Simulation summary

tetragonal Ba2AgPtO6 (I4/m, No. 87) by r²SCAN (remark: without LO-TO splitting) → top optical phonon 570 cm⁻¹